Simulation summary

the reaction CH3OH* → CH3O* + H* on Ir(211) precovered with 1.6 acac per nm², 1.82 nm² cell, acac: acetylacetonate by RPBE//rev-vdW-DF2 (remark: the layer has a lower arrangement that the search missed; the barrier may be too high, as the path starts above the reactants' lowest state; the search may have missed a lower arrangement of the layer; the clean surface's cell may differ in width) => energy of the transition state less that on the clean surface, both relative to the gas 0.03 eV
the reaction HI* → H* + I* on Mo(110) precovered with 2.7 CH2CHCH2 per nm², 1.12 nm² cell by RPBE//rev-vdW-DF2 (remark: the clean surface was searched harder than the layer; the clean surface's value is doubtful) => energy of the transition state less that on the clean surface, both relative to the gas 0.53 eV
reaction Ru(dmpd)2* → Ru(dmpd)* + dmpd* on Ru(0001) precovered with 5.0 H per nm², 1.59 nm² cell, dmpd: 2,4-dimethylpentadienyl by r²SCAN+rVV10//rev-vdW-DF2 (remark: the same calculation in rev-vdW-DF2 missed its lab check on clean surfaces' barriers; the barrier may be far too high, as the path may not begin at the reactant's lowest pose; the search may have missed a lower arrangement of the layer; the clean surface's value is doubtful; the clean surface was searched harder than the layer; DFT didn't follow the whole path; the saddle is mainly another motion than the bond's breaking; it binds differently on the clean surface) => energy of the transition state less that on the clean surface, both relative to the gas 0.78 eV
dissociation of adsorbed SiH₂Cl₂ into SiHCl₂* and H* on Si-terminated NbSi₂(101̄2) bearing 3.9 N(CH₃)₂ per nm², 1.53 nm² cell by optB88-vdW//rev-vdW-DF2 (remark: the same calculation in rev-vdW-DF2 missed its lab check on clean surfaces' barriers; the surface itself rearranges; the layer rearranges into a higher form than its reference, and a lower one may exist; getting through the layer probably has a higher barrier; it binds differently on the clean surface) => energy of the transition state less that on the clean surface, both relative to the gas 0.59 eV
the reaction Cu(Me-amd)* → Cu(CH3NC(CH3)NCH2)* + H* on Al-terminated θ-CuAl2(001) precovered with 2.2 Me-amd per nm², 1.83 nm² cell, Me-amd: N,N'-dimethylacetamidinate by RPBE//rev-vdW-DF2 (remark: the layer has a lower arrangement that the search missed; the surface itself rearranges; the layer rearranges into a higher form than its reference, and a lower one may exist; the clean surface was searched harder than the layer; the clean surface's cell may differ in width) => energy of the transition state less that on the clean surface, both relative to the gas 1.67 eV
splitting of surface-bound TiI₄ into surface-bound TiI₃ and one iodine adatom on the Si termination of C54-TiSi₂(111) precovered with CH₃ at an areal density of 8.8 nm⁻², 1.36 nm² cell by optB88-vdW//rev-vdW-DF2 (remark: the same calculation in rev-vdW-DF2 missed its lab check on clean surfaces' barriers; the surface itself rearranges; the layer rearranges into a higher form than its reference, and a lower one may exist; may include a further rebuilding of the surface; it binds differently on the clean surface; the clean surface's value is doubtful) => energy of the transition state less that on the clean surface, both relative to the gas 2.20 eV
reaction HBr* → Br* + H* on Si-terminated Mo₃Si(110) precovered with 7.4 Br per nm², 1.35 nm² cell by RPBE//rev-vdW-DF2 (remark: the layer rearranges into a higher form than its reference, and a lower one may exist; it binds differently on the clean surface) => energy of the transition state less that on the clean surface, both relative to the gas 1.43 eV
SiH₃–Cl bond-breaking step SiH₃Cl* → SiH₃* + Cl* on Si-terminated CoSi₂(111) with 3.4 acac nm⁻² preadsorbed, 1.49 nm² cell, acac: acetylacetonate by optB88-vdW//rev-vdW-DF2 (remark: the same calculation in rev-vdW-DF2 missed its lab check on clean surfaces' barriers; the layer has a lower arrangement that the search missed; the surface itself rearranges; the layer rearranges into a higher form than its reference, and a lower one may exist; only an estimate, as no saddle converged; the clean surface's cell may differ in width; it binds differently on the clean surface) => energy of the transition state less that on the clean surface, both relative to the gas -0.17 eV
reaction Rh(CH2CHCHCH2)(Cp)* + O* → Rh(Cp)* + CH2CHCHCH2O* on Rh(211) precovered with 7.9 O per nm², 1.78 nm² cell by rev-vdW-DF2 (remark: this method missed its lab check on clean surfaces' barriers; the layer rearranges into a higher form than its reference, and a lower one may exist; the clean surface's value is doubtful; the clean surface's cell may differ in width) => energy of the transition state less that on the clean surface, both relative to the gas 3.14 eV
the reaction SiH3N(CH3)2* → SiH2N(CH3)2* + H* on Ni/Si-terminated NiSi(111) precovered with 6.9 Cl per nm², 1.16 nm² cell by RPBE//rev-vdW-DF2 (remark: the surface itself rearranges; the layer rearranges into a higher form than its reference, and a lower one may exist; the clean surface's value is doubtful; it binds differently on the clean surface) => energy of the transition state less that on the clean surface, both relative to the gas 1.64 eV
reaction Si2Cl6* → 2 SiCl3* on Si-terminated IrSi(011) (axes b < a < c) precovered with 19.1 Ir per nm², 1.57 nm² cell by RPBE//rev-vdW-DF2 (remark: DFT didn't follow the whole path; the saddle is mainly another motion than the bond's breaking; it binds differently on the clean surface; the clean surface's value is doubtful) => energy of the transition state less that on the clean surface, both relative to the gas 0.04 eV
reaction Ni(CH2CHCH2)2* → Ni(CH2CHCH2)* + CH2CHCH2* on Ni-terminated δ-Ni2Si(100) (axes b < a < c) precovered with 7.6 H per nm², 1.05 nm² cell by rev-vdW-DF2 (remark: this method missed its lab check on clean surfaces' barriers; it binds differently on the clean surface) => energy of the transition state less that on the clean surface, both relative to the gas 0.37 eV